When wurtzite ZnO (P63mc) (-1.2% biaxial strain in the (10-10) plane) is calculated with PBEsol, the hole mass (harmonic mean over directions) is 0.436 m_e, the energy relative to the unstrained cell is 2.385 meV/atom and the mean in-plane stress, positive in tension is -2.147 GPa. Measurements on unstrained ZnO (wurtzite, P63mc) find a hole mass of 0.59 m_e.
When RuTe5 (#65) is calculated with PBEsol (remark: doubtful), the density of states within about 0.2 eV of the Fermi level is 0.606 states/eV per atom.
We ran SevenNet-l3i5 (machine-learned potential) on Mg4Zn3Se5Te2 (#160) and found that its volume is 21.7 Å³/atom.
When ordered Ba0.5Ca0.5HgBi2 (#74) is calculated with MGGAC (remark: doubtful), the density of states within about 0.4 eV of the Fermi level is 0.420 states/eV per atom.
When ordered In0.5Al0.5P0.5As0.5 (#156) (uniaxial strain ∥ [1-100]: +3%) is calculated with r2SCAN+D3(BJ), the volume is 24.2 Å³/atom.
We ran PBEsol on Sn6AlGa2N3 (#12) and found that its energy of formation is 0.27 eV/atom.
We ran BEEF-vdW on YReNi4 (#216) and found that its volume is 14.0 Å³/atom.
We ran LDA on Bi3SbTe6 (#166) (R-3m configuration, 17% heteroatomic pairs) (remark: doubtful: it includes the strain energy of another functional's geometry) and found that its energy of formation is -0.19 eV/atom.